When the gas-phase dissociative ionization e⁻ + Ir(dmae) → Ir⁺ + dmae + 2 e⁻ (dmae: 2-dimethylaminoethoxo) is calculated with PBE0-D3(BJ)//ωB97X-D3(BJ) (remark: not checked against measurements; a ground state's spin is unsure), the thermochemical threshold energy at 0 K is 11.98 eV.
We ran PBE0-D3(BJ)//ωB97X-D3(BJ) on H atom loss from gaseous VH2 to form VH (remark: not checked against measurements) and found that its bond dissociation energy at 0 K is 2.32 eV.
We ran r2SCAN with HSE06 band edges on a substitutional tantalum impurity at the aluminum site (TaAl) in Al7BN8 (No. 8) (chemically ordered alloy, 4b position with a first shell of 4 N at a mean radius of 1.90 Å, growth most favourable to this defect, μ − μ_element = -0.86 eV for Ta and -1.42 eV for Al) (remark: the host itself is unstable; the chemical potentials are unsure; not checked against measurements) and found that its formation energy with Fermi level at valence band top (charge +2) is -3.82 eV, its formation energy with Fermi level at valence band top (charge +1) is -0.55 eV, its formation energy with Fermi level at valence band top (charge 0) is 3.07 eV, its formation energy with Fermi level at valence band top (charge -1) is 7.33 eV, its formation energy with Fermi level at valence band top (charge -2) is 12.42 eV and its formation energy with Fermi level at valence band top (charge -3) is 17.37 eV.
We ran HSE06 ΔSCF on r2SCAN+rVV10 geometries on a C atom (bonded to 3 H and N; one of 6 alike) of intact adsorbed Al(NMe2)3 on a-Al2O3 with OH coverage of 7.2 nm⁻² (at a coverage of 0.90/nm²) (remark: not checked against measurements; one small patch, and a learned potential made the glass; the surface is metastable, as it has a lower form; at best metastable, as a reacted form is lower; a bond of the surface opens) and found that its core-level C 1s binding-energy shift (relative to C bonded to 3 H and N in gaseous Al(NMe2)3) is -0.33 eV.